| crystal | space group | system | method | electrons' conductivity mass on HSE06's bands [mₑ] |
|---|---|---|---|---|
| Bi2OSe2 | P4/nmm | - | a thermal average over PBEsol's bands (fitted to HSE06's, with spin-orbit coupling) | 0.119 |
| Cd₃Se₂S | Cc | - | a thermal average over PBEsol's bands (fitted to HSE06's) | 0.139 |
| Cu2CdSiTe2S2 | C2 | - | a thermal average over PBEsol's bands (fitted to HSE06's, with spin-orbit coupling) | 0.185 |
| orthorhombic LaScO3 | Pnma | - | a thermal average over PBEsol's bands (fitted to HSE06's) | 1.376 |
| LiScO₂ | R3̄m | carriers: electrons | a thermal average over PBEsol's bands (fitted to HSE06's) | 0.980 |
| WS₂ | R3m | - | a thermal average over PBEsol's bands (fitted to HSE06's, with spin-orbit coupling) | 0.472 |
| AgBSe₂ | I4̄2d | - | a thermal average over PBEsol's bands (fitted to HSE06's, with spin-orbit coupling) | 0.380 |
| Ag₂ZnSiTe₄ | I4̄ | carriers: electrons | a thermal average over PBEsol's bands (fitted to HSE06's, with spin-orbit coupling) | 0.154 |
| BaCdO2 | Pnma | - | a thermal average over PBEsol's bands (fitted to HSE06's) | 0.347 |
| Zn₂GeSiAs₄ | I4̄ | carriers: electrons | a thermal average over PBEsol's bands (fitted to HSE06's, with spin-orbit coupling) | 0.201 |
| LiNbO3-type ZnSnO₃ | - | - | a thermal average over PBEsol's bands (fitted to HSE06's) | 0.245 |
| ZnSnAsP | I212121 | - | a thermal average over PBEsol's bands (fitted to HSE06's) | 0.084 |